At the r2SCAN+U level, monoclinic Mn₃CsO₆ in C2 shows a calculated energy gap of 1.25 eV.
At the HSE06 hybrid DFT level, Sc5SbTe5 in C2/m shows a calculated energy gap of 0.00 eV.
At the HSE06 hybrid DFT level, triclinic C₉H₂₅NOPbSi₂ in P-1 shows a calculated energy gap of 4.40 eV.
According to HSE06 hybrid DFT, monoclinic Sn₂In₂Te₅ in C2/m has a calculated energy gap of 0.33 eV.
According to r2SCAN meta-GGA, CaTiIr2Ge in I-4m2 has a calculated energy gap of 0.00 eV.
At the r2SCAN meta-GGA level, monoclinic CuPd₃Mn in C2/c shows a calculated energy gap of 0.00 eV.
According to HSE06 hybrid DFT, monoclinic PuScCl₅ in C2/c has a calculated energy gap of 0.67 eV.
According to r2SCAN+U, monoclinic NpMnSr₂O₆ in P2₁/c has a calculated energy gap of 1.38 eV.
At the r2SCAN+U level, monoclinic PuPbCsCl₆ in C2 shows a calculated energy gap of 2.07 eV.
At the HSE06 hybrid DFT level, tetragonal Pd₂Y₂O₅ in P4₂/m shows a calculated energy gap of 2.99 eV.
According to r2SCAN meta-GGA, YMoRu in Imma has a calculated energy gap of 0.00 eV.
According to r2SCAN+rVV10, cubic Fr₂NaCmI₆ in Fm-3m has a calculated energy gap of 2.90 eV.